First-principles data

Compound & Case & Functional & Remark & Result \\
\hline
gadolinium- and germanium-doped Pca2_1 Hf$_{0.5}$Zr$_{0.5}$O$_2$ with the two dopants on 6.25% and 3.12% of the cation sites respectively and 1.56% of the O sites vacant for charge compensation & zero pressure, one Zr$_{15}$Hf$_{14}$Gd$_2$GeO$_{63}$ SQS & r²SCAN+rVV10 & - & mass density ρ 8.054 g/cm3; effective IR-active phonon frequency 289 cm^-1 \\
the aqueous cleavage of the Ge-O bond of Ge(OH)3-OSiH3 (a cluster model of SiGe's oxide) by HF & no further explicit waters, etchant at 1 mol/L, an alternative to the lowest path found, associative path & ωB97M-V/SMD//B3LYP-D4 & this method missed its lab check & overall free-energy barrier ΔG‡ (25 °C, largest climb from the reactants or any earlier minimum) 85.4 kJ mol⁻¹ \\